{"formula": "bare m-HfO2(-111) with adsorbed XeF2", "case": "associative (non-dissociative) adsorption at 0.76 nm⁻²", "xc": "ωB97M-V//r²SCAN+rVV10", "remark": "not checked against measurements; at best metastable, as a reacted form is lower in r2SCAN+rVV10", "adsorption energy (negative if bound) [eV]": -1.04}
{"formula": "AlI3 on Al/Ni-terminated NiAl(110) with 12.8 preadsorbed Al atoms/nm²", "case": "surface cell area 0.94 nm²", "xc": "rev-vdW-DF2", "remark": "this method missed its lab check on clean surfaces", "adsorption energy E_ads (negative = bound) [eV]": -1.89}